DFT results

Crystal & System & Functional & Remark & Result \\
\hline
(111) surface of germanium with every outermost atom terminated by a single hydrogen atom & etch step (*Ge)GeHCl2 + H2O(g) → *GeH + GeHCl2(OH)(g) (H2O breaking the last Ge-Ge back bond), simulation cell of 1.25 nm² & transition-state theory on HSE06-D3(BJ)//r2SCAN+rVV10 & r2SCAN+rVV10 missed its lab check on barriers & log₁₀[r(1 Torr, 25 °C)/s⁻¹] for reaction from the gas phase (r per free site) -27.5; log₁₀[r(1 Torr, 250 °C)/s⁻¹] for reaction from the gas phase (r per free site) -14.8; log₁₀[r(1 Torr, 600 °C)/s⁻¹] for reaction from the gas phase (r per free site) -8.0; log₁₀[k(25 °C)/s⁻¹] for reaction from the adsorbed complex -22.1; log₁₀[k(250 °C)/s⁻¹] for reaction from the adsorbed complex -8.2 \\
rutile GeO2 (P42/mnm) with Nb on 6.25% of the Ge sites (2.2×10²¹ cm⁻³) & periodic array of neutral dopants, at the undoped r2SCAN lattice, no spin-orbit coupling & HSE06 on r2SCAN geometries & not checked against measurements; other states lie between the host-like edges & theoretical shift in bandgap energy from the undoped to the doped crystal (host-like band edges) 0.322 eV; energy separation of filled and empty bands in the doped crystal at the calculated k-points 1.384 eV \\
In$_{2}$O$_{3}$ in the amorphous phase & O atom (of a hydroxyl; neighbours In at 2.19 Å (which has 5 O), In at 2.31 Å (6 O), In at 2.47 Å (5 O); H at 0.974 Å; 0.97 Å from the defect) at interstitial H (charge +1; as a hydroxyl; nearest metals In at 2.6 Å, In at 2.7 Å, In at 3.1 Å, In at 3.3 Å and In at 3.4 Å) & HSE06 on r2SCAN geometries & such values missed their lab check; a learned potential made the glass; includes a lasting rearrangement of the glass & ¹⁷O quadrupolar coupling constant C_Q -5.99 MHz; EFG asymmetry parameter η 0.64 \\
pristine ruthenium (0001) substrate & C atom (bonded to H and 2 C, and to 2 Ru of the surface) of intact adsorbed Mo(C6H6)2, surface concentration Γ = 0.99 nm⁻² & RPBE ΔSCF on r2SCAN+rVV10 geometries & not checked against measurements; partly dissociated, with a bond stretched by over 18%; at best metastable, as a reacted form is lower & core-level C 1s binding-energy shift (relative to C bonded to H, 2 C and Mo in gaseous Mo(C6H6)2, after adding the adsorbate-free surface's work function) -0.35 eV \\